Calculated properties

1. LaAg2SnGe in I4mm, Ga substituting for Ge, 1 in 5: MS1 near-Fermi-level density of states (DOS, window half-width ≈ 0.4 eV) 0.286 states/eV per atom
2. GaNb₆Ti in Amm2: GGA-PBEsol near-Fermi-level density of states (DOS, window half-width ≈ 0.4 eV) 1.010 states/eV per atom